compound & symmetry & case & theory & remark & result \\
\hline
orthorhombic Co2Fe3Mn & Cmmm, No. 65 & - & PBEsol & - & net magnetic moment μ 2.15 Bohr magnetons per atom \\
trigonal CsF6TiTl & P3m1, No. 156 & uniaxial strain ε = -3% along [11-20] & revTPSS & doubtful & average electron effective mass 7.18 m₀ \\